Computed values

| formula | symmetry | functional | density of states within about 0.4 eV of the Fermi level [states/eV per atom] | spin polarisation near the Fermi level [%] | shear modulus (Hill average) [GPa] | Young's modulus (Hill average) [GPa] | highest zone-centre vibration of the computed cell [cm⁻¹] | largest spin moment on one atom [μB] |
|---|---|---|---|---|---|---|---|---|
| LaY₃Co₄ | Imm2 | PBEsol | 0.727 | -2.91 | 32.20 | 85.92 | 304.9 | 0.742 |